Simulation summary

amorphous SiO2 with 4.1 OH per nm², MoO2Cl2 adsorbed on a full inhibitor layer of trimethoxy(phenyl)silane (bound by SiPh(OMe)3 + H* → SiC8H11O2* + CH4O; 2.1 per nm²), less one molecule per cell,, 1.45 nm² cell, gas at 10 Pa by transition-state theory on rev-vdW-DF2//r2SCAN+rVV10 (remark: not checked against measurements; one patch of a glass that a learned potential made; the reference layer relaxed to a lower form; the slab has a lower form; with estimated vibrations) -> log10 of the equilibrium fractional coverage by the intact molecule, ignoring reactions (400 °C) -7.7
pristine Ru(0001), HfCl4 adsorbed on a full inhibitor layer of N,N-dimethylaniline (bound by PhNMe2 → C8H10N* + ½ H2; 1.9 per nm²), at a gas pressure of 10 Pa, in a 1.57 nm² simulation cell by transition-state theory on rev-vdW-DF2//r2SCAN+rVV10 (remark: not checked against measurements; with estimated vibrations) -> log10 of the equilibrium fractional coverage by the intact molecule, ignoring reactions (250 °C) -8.5
pristine W(110), Mo(CO)6 adsorbed on a full inhibitor layer of CF3COOH (bound by CF3COOH → C2OF3* + O* + ½ H2; 3.4 per nm²), less one molecule per cell,, at a gas pressure of 10 Pa, in a 1.48 nm² simulation cell by transition-state theory on r2SCAN+rVV10 (remark: not checked against measurements; the adsorbed precursor has a lower state, perhaps behind a barrier; with estimated vibrations) -> log10 of the equilibrium fractional coverage by the intact molecule, ignoring reactions (250 °C) -1.0
amorphous Si3N4 surface with 4.3 NH2 nm⁻² and 4.3 NH nm⁻², tetrakis(dimethylamido)hafnium adsorbed on a full inhibitor layer of dichlorodimethylsilane (bound by SiMe2Cl2 + H* → SiC2H6Cl* + HCl; 2.6 per nm²), less one molecule per cell,, at a gas pressure of 10 Pa, in a 1.16 nm² simulation cell by transition-state theory on rev-vdW-DF2//r2SCAN+rVV10 (remark: not checked against measurements; one patch of a glass that a learned potential made; the slab has a lower form; with estimated vibrations) -> log10 of the equilibrium fractional coverage by the intact molecule, ignoring reactions (250 °C) -8.7
amorphous Al2O3 with 7.2 OH per nm², H2 adsorbed on a full inhibitor layer of (diethylamino)trimethylsilane (bound by SiMe3(NEt2) + H* → SiC3H9* + C4H11N; 2.7 per nm²), 1.11 nm² cell, gas at 10 Pa by transition-state theory on optB88-vdW//r2SCAN+rVV10 (remark: r2SCAN+rVV10 missed its lab check on layers' densities and losses; one patch of a glass that a learned potential made; the slab has a lower form) -> log10 of the equilibrium fractional coverage by the intact molecule, ignoring reactions (250 °C) -7.7